Simulation summary

## Li₂MnCoAs₂(001) surface (P4̄m2), 6.2 Å thin film
DFT (PBE) results
remark: doubtful
E_surf: 0.34 J/m^2

## GeSi₂N₄(010) surface (P2₁/m), 4.5 Å thin film
DFT (PBE) results
E_surf: 2.48 J/m^2